First-principles data

Formula, Space group, Method, Result
NiRh4CuAl2, P4/mmm, DFT-r2SCAN, imaginary dielectric function ε_2 (interband only) at 0.5 eV 35; imaginary dielectric function ε_2 (interband only) at 0.75 eV 46; imaginary dielectric function ε_2 (interband only) at 1 eV 33; imaginary dielectric function ε_2 (interband only) at 1.25 eV 29; imaginary dielectric function ε_2 (interband only) at 1.5 eV 30; imaginary dielectric function ε_2 (interband only) at 2 eV 27
Ag₄Mg₃Sc, "P4/mmm, no. 123", DFT-r2SCAN, imaginary dielectric function ε_2 (interband only) at 0.5 eV 74; imaginary dielectric function ε_2 (interband only) at 0.75 eV 55; imaginary dielectric function ε_2 (interband only) at 1 eV 30; imaginary dielectric function ε_2 (interband only) at 1.25 eV 17; imaginary dielectric function ε_2 (interband only) at 1.5 eV 12; imaginary dielectric function ε_2 (interband only) at 2 eV 15
CaScMg6, P-6m2, DFT-r2SCAN, imaginary dielectric function ε_2 (interband only) at 3 eV 7.4; imaginary dielectric function ε_2 (interband only) at 5 eV 2.7
Sn₃Ni₇, "C2/m, no. 12", DFT-r2SCAN, imaginary dielectric function ε_2 (interband only) at 3 eV 8.5; imaginary dielectric function ε_2 (interband only) at 5 eV 11
Ca3Au2Al4, C2/m, DFT-r2SCAN, imaginary dielectric function ε_2 (interband only) at 3 eV 7.1; imaginary dielectric function ε_2 (interband only) at 5 eV 5.1
Hg₃PF₆, "P-31m, no. 162", DFT-r2SCAN, imaginary dielectric function ε_2 (interband only) at 0.5 eV 1.2; imaginary dielectric function ε_2 (interband only) at 0.75 eV 0.31; imaginary dielectric function ε_2 (interband only) at 1 eV 0.14; imaginary dielectric function ε_2 (interband only) at 1.25 eV 0.39; imaginary dielectric function ε_2 (interband only) at 1.5 eV 0.45; imaginary dielectric function ε_2 (interband only) at 2 eV 0.22
In₂ZnMg, "R-3m, no. 166", DFT-r2SCAN, imaginary dielectric function ε_2 (interband only) at 3 eV 7.0; imaginary dielectric function ε_2 (interband only) at 5 eV 1.2
rock-salt gadolinium monosulfide, -, DFT-r2SCAN, imaginary dielectric function ε_2 (interband only) at 3 eV 1.1; imaginary dielectric function ε_2 (interband only) at 5 eV 3.9
Zr2CSb, R-3m, DFT-r2SCAN, imaginary dielectric function ε_2 (interband only) at 3 eV 12; imaginary dielectric function ε_2 (interband only) at 5 eV 11
Al₆Au₂Ba₂Ge₃, "I4mm, no. 107", DFT-r2SCAN, imaginary dielectric function ε_2 (interband only) at 0.5 eV 32; imaginary dielectric function ε_2 (interband only) at 0.75 eV 27; imaginary dielectric function ε_2 (interband only) at 1 eV 25; imaginary dielectric function ε_2 (interband only) at 1.25 eV 19; imaginary dielectric function ε_2 (interband only) at 1.5 eV 17; imaginary dielectric function ε_2 (interband only) at 2 eV 17
InPd₁₄Zr, "P4/mmm, no. 123", DFT-r2SCAN, imaginary dielectric function ε_2 (interband only) at 3 eV 13; imaginary dielectric function ε_2 (interband only) at 5 eV 5.9
Ag4GaAl2, P3m1, DFT-r2SCAN, imaginary dielectric function ε_2 (interband only) at 0.5 eV 123; imaginary dielectric function ε_2 (interband only) at 0.75 eV 71; imaginary dielectric function ε_2 (interband only) at 1 eV 53; imaginary dielectric function ε_2 (interband only) at 1.25 eV 37; imaginary dielectric function ε_2 (interband only) at 1.5 eV 27; imaginary dielectric function ε_2 (interband only) at 2 eV 24
Ca2Zn3Ga4Al, P-4m2, DFT-r2SCAN, imaginary dielectric function ε_2 (interband only) at 0.5 eV 31; imaginary dielectric function ε_2 (interband only) at 0.75 eV 24; imaginary dielectric function ε_2 (interband only) at 1 eV 17; imaginary dielectric function ε_2 (interband only) at 1.25 eV 14; imaginary dielectric function ε_2 (interband only) at 1.5 eV 18; imaginary dielectric function ε_2 (interband only) at 2 eV 26
MgBi₂O₅, "Cmcm, no. 63", DFT-r2SCAN, imaginary dielectric function ε_2 (interband only) at 3 eV 1.9; imaginary dielectric function ε_2 (interband only) at 5 eV 2.2
HfFeNi4, F-43m, DFT-r2SCAN, imaginary dielectric function ε_2 (interband only) at 0.5 eV 41; imaginary dielectric function ε_2 (interband only) at 0.75 eV 93; imaginary dielectric function ε_2 (interband only) at 1 eV 80; imaginary dielectric function ε_2 (interband only) at 1.25 eV 54; imaginary dielectric function ε_2 (interband only) at 1.5 eV 44; imaginary dielectric function ε_2 (interband only) at 2 eV 22
Ni₂Nb₄C, "Fd-3m, no. 227", DFT-r2SCAN, imaginary dielectric function ε_2 (interband only) at 0.5 eV 70; imaginary dielectric function ε_2 (interband only) at 0.75 eV 53; imaginary dielectric function ε_2 (interband only) at 1 eV 43; imaginary dielectric function ε_2 (interband only) at 1.25 eV 34; imaginary dielectric function ε_2 (interband only) at 1.5 eV 30; imaginary dielectric function ε_2 (interband only) at 2 eV 23
LaRhGeF, P4/nmm, DFT-r2SCAN, imaginary dielectric function ε_2 (interband only) at 0.5 eV 0.41; imaginary dielectric function ε_2 (interband only) at 0.75 eV 10; imaginary dielectric function ε_2 (interband only) at 1 eV 15; imaginary dielectric function ε_2 (interband only) at 1.25 eV 14; imaginary dielectric function ε_2 (interband only) at 1.5 eV 13; imaginary dielectric function ε_2 (interband only) at 2 eV 16
ZnMg₆Ba₂, "C2/m, no. 12", DFT-r2SCAN, imaginary dielectric function ε_2 (interband only) at 3 eV 6.8; imaginary dielectric function ε_2 (interband only) at 5 eV 1.7
Ga₄Pd₂Y₃, "C2/m, no. 12", DFT-r2SCAN, imaginary dielectric function ε_2 (interband only) at 0.5 eV 41; imaginary dielectric function ε_2 (interband only) at 0.75 eV 34; imaginary dielectric function ε_2 (interband only) at 1 eV 36; imaginary dielectric function ε_2 (interband only) at 1.25 eV 48; imaginary dielectric function ε_2 (interband only) at 1.5 eV 35; imaginary dielectric function ε_2 (interband only) at 2 eV 17
Al₃Mn, "I4/mmm, no. 139", DFT-r2SCAN, imaginary dielectric function ε_2 (interband only) at 0.5 eV 53; imaginary dielectric function ε_2 (interband only) at 0.75 eV 45; imaginary dielectric function ε_2 (interband only) at 1 eV 41; imaginary dielectric function ε_2 (interband only) at 1.25 eV 38; imaginary dielectric function ε_2 (interband only) at 1.5 eV 32; imaginary dielectric function ε_2 (interband only) at 2 eV 33
MgZnGa6, P4/mmm, DFT-r2SCAN, imaginary dielectric function ε_2 (interband only) at 0.5 eV 161; imaginary dielectric function ε_2 (interband only) at 0.75 eV 161; imaginary dielectric function ε_2 (interband only) at 1 eV 136; imaginary dielectric function ε_2 (interband only) at 1.25 eV 76; imaginary dielectric function ε_2 (interband only) at 1.5 eV 46; imaginary dielectric function ε_2 (interband only) at 2 eV 18
PaNi2H6, P6/mmm, DFT-r2SCAN, imaginary dielectric function ε_2 (interband only) at 0.5 eV 22; imaginary dielectric function ε_2 (interband only) at 0.75 eV 16; imaginary dielectric function ε_2 (interband only) at 1 eV 17; imaginary dielectric function ε_2 (interband only) at 1.25 eV 13; imaginary dielectric function ε_2 (interband only) at 1.5 eV 10; imaginary dielectric function ε_2 (interband only) at 2 eV 11
Al₃Ir₂NiTiHf₂, "Amm2, no. 38", DFT-r2SCAN, imaginary dielectric function ε_2 (interband only) at 3 eV 17; imaginary dielectric function ε_2 (interband only) at 5 eV 10
InRh₃V₂, "P4/mmm, no. 123", DFT-r2SCAN, imaginary dielectric function ε_2 (interband only) at 0.5 eV 92; imaginary dielectric function ε_2 (interband only) at 0.75 eV 63; imaginary dielectric function ε_2 (interband only) at 1 eV 46; imaginary dielectric function ε_2 (interband only) at 1.25 eV 40; imaginary dielectric function ε_2 (interband only) at 1.5 eV 37; imaginary dielectric function ε_2 (interband only) at 2 eV 30